Simulation summary

1. intermetallic Ag<sub>3</sub>Al<sub>7</sub>(110) (space group C2/m, monoclinic), 8.7 Å thick layer: r²SCAN calculated band gap 0.0 eV
2. K<sub>2</sub>CdGeSe<sub>4</sub>(100) (space group I-42m, tetragonal), 4.0 Å thick layer: HISS calculated band gap 3.3 eV